Simulation summary

LaPd2As2 (space group P4/mmm, tetragonal) by DFT-r2SCAN -> ΔE_f -0.95 eV/atom
CuAuBr2 (space group R-3m) by DFT-r2SCAN -> ΔE_f -0.09 eV/atom
Ge3Si3N8 (space group Pm, monoclinic) by DFT-PBEsol -> ΔE_f -0.67 eV/atom
AlGa5N6 (space group P3m1, trigonal) by DFT (LDA) -> ΔE_f -0.98 eV/atom
InB2As3 (space group P-6m2, hexagonal) by DFT (LDA) (remark: doubtful: it includes the strain energy of another functional's geometry) -> ΔE_f 0.40 eV/atom
La2ScInO6 (space group Fm-3m, cubic) by SevenNet-l3i5 (machine-learned potential) -> ΔE_f -2.77 eV/atom
ZrSnS3Se (space group P3m1, trigonal) by vdW-DF-cx (remark: doubtful: it includes the strain energy of another functional's geometry) -> ΔE_f -1.03 eV/atom
Hg2ZnSTe2 (space group P3m1, trigonal) by PET-OMat-S (machine-learned potential) -> ΔE_f -0.21 eV/atom